Calculated properties

DFT (PBEsol) gives ordered Rb₀.₅K₀.₅N₃ (I422, no. 97) (remark: without LO-TO splitting) a highest-frequency Γ mode without LO–TO splitting of 2166 cm⁻¹.